Simulation summary

an O vacancy near the interface of amorphous Al2O3 on amorphous In3GaZn2O8, 1.4 Å into the amorphous In3GaZn2O8 from interface 2, at a site bonded to 1 Ga + 2 In + 1 Zn by r2SCAN meta-GGA (remark: one site in one model; shallow levels aren't counted; a lower structure may be missing) => stable charge state across the a-In3GaZn2O8 band gap 2 e